Formula, Space group, Case, Method, Result
TbAuGa₂, Cmcm, -, DFT (r2SCAN), energy of formation -0.74 eV per atom
ZrMoO5, C2/c, -, DD-r²SCANH with spin-orbit coupling, calculated band gap 4.92 eV
Cs₂TaNiTe₄ (203̄), C2/c, -, r²SCAN+rVV10, surface energy 0.24 J/m²
Ca₃Sb₂Te₂S₄, R3̄m, -, r²SCAN+rVV10, volume 26.2 Å³ per atom
Pd₆CuZn₂ (001), P4₂/mnm, -, DFT (r2SCAN), work function 4.77 eV
Dy2MgSi2, P4/mbm, (210) surface, DFT (r2SCAN), work function 4.04 eV
Zr3TiAs4, Pm-3m, -, DFT (r2SCAN), volume 19.9 Å³ per atom
Sc₅CN₄ (001), I4/m, -, DFT (r2SCAN), work function 4.15 eV